First-principles data

* CuInSn [#186], on the lattice of AuInSn: r²SCAN+rVV10 density of states within about 0.2 eV of the Fermi level 0.452 states/eV per atom
* MgScIrPt [#99]: PET-MAD-S 1.6 (machine-learned potential) elastic constant C44 79.39 GPa, Poisson's ratio (Hill average) 0.309
* ordered Ti$_{0.5}$Hf$_{0.5}$CuGe$_{2}$ [#99], on the lattice of TiTaCu2Ge4: HSE06 density of states within about 0.2 eV of the Fermi level 0.353 states/eV per atom
* Rb4AuBr3 [Cmmm]: r²SCAN (remark: doubtful) hole mass (harmonic mean over directions) 3.566 m_e
* LuSbI$_{6}$ [#5]: TPSS hole mass (harmonic mean over directions) 1.002 m_e
* ordered In$_{0.25}$Al$_{0.75}$As$_{0.25}$Sb$_{0.75}$ [#8], at 1 GPa: HSE06 theoretical smallest direct gap 1.044 eV
* In$_{4}$Co$_{4}$BiSb$_{3}$ [#215]: r²SCAN-L volume 20 Å³ per atom
* ordered Zn$_{0.5}$Cd$_{1.5}$OS [#5]: MACE-MPA-0+D3(BJ) (machine-learned potential) transverse speed of sound in a polycrystal 1.847 km/s, elastic Debye temperature 233.6 K